DFT results

Task: estimate the r2SCAN+rVV10 result for monoclinic SrNb2O6(011) covered by cubic NaCl(100).
Answer: ideal work of separation 0.607 J m⁻², minimum interfacial distance 2.44 Å and interface dipole (ID) 1.33 eV